First-principles data

CrRh (Pmma) / PBEsol / formation energy -0.09 eV/atom
Sn4HfS4Se6 (P3m1) / PET-OMat-S+D3(BJ) (machine-learned potential) / elastic constant C44 8.76 GPa / Poisson's ratio (Hill average) 0.254